BaSr₂Y (P4/mmm, tetragonal) was studied in MACE-MPA-0 (machine-learned potential), where its elastic tensor component C44 equals 13.12 GPa, its Poisson's ratio (Hill) equals 0.321, its longitudinal sound velocity v_l (polycrystalline) equals 2.763 km s⁻¹, its v_t (polycrystal) equals 1.420 km s⁻¹ and its Debye temperature from elastic wave velocities equals 129.2 K.
Within mBEEF, La₂NiPd (P4/mmm, tetragonal) (remark: doubtful) is found to have an average electron speed at the Fermi level of 4.528 10⁵ m/s.
Within DD-r²SCANH, GaAl₂BSb₄ (Pm, monoclinic) is found to have a calculated band gap E_g of 0.78 eV.
Within PET-OMat-S (machine-learned potential), Ru₃IrGeSi₃ (R3, rhombohedral) is found to have an enthalpy of formation of -0.51 eV per atom.
Within MACE-MPA-0 (machine-learned potential), HfV3P2 (I4mm) is found to have a minimum optical phonon frequency ω_min at the Γ point (imaginary modes negative) of 114.1 cm⁻¹.
Lu5ScTaO12 (P1) was studied in HSE06 hybrid DFT, where its enthalpy of formation equals -3.42 eV per atom.
Within GGA-PBEsol, Cu₂CdSiSe₂Te₂ (Fmm2, orthorhombic) is found to have a calculated band gap E_g of 0.19 eV.
Within PET-OMAD-S (machine-learned potential), ullmannite-type IrBiTe is found to have a mean atomic volume of 23.2 Å3/atom.
TeOS (P2₁/m, monoclinic) was studied in r²SCAN+D3(BJ), where its a-axis lattice constant equals 4.274 Å, its unit-cell parameter b equals 3.574 Å, its c-axis length equals 7.429 Å, its mass density equals 5.168 g/cc, its mean NN distance equals 2.124 Å and its average distance d_avg from S to the 2 nearest atoms equals 2.504 Å.
Within optB88-vdW, TaZrCN (R3m, rhombohedral) is found to have an electronic DOS in a window of about ±0.2 eV centered on the Fermi energy of 0.305 states/eV per atom and an average electron speed at the Fermi level of 7.364 10⁵ m/s.
alpha-FeSi₂ (-2.4% (001) biaxial strain) was studied in r2SCAN meta-GGA, where its electronic DOS in a window of about ±0.2 eV centered on the Fermi energy equals 0.348 states/eV per atom, its average electron speed at the Fermi level equals 2.851 10⁵ m/s, its energy relative to the unstrained structure equals 19.26 meV atom⁻¹ and its average in-plane stress (tensile positive) equals -11.04 GPa.
MgSrCu₂ (P6₃/mmc, hexagonal) was studied in r2SCAN meta-GGA, where its mean atomic volume equals 23.0 Å3/atom.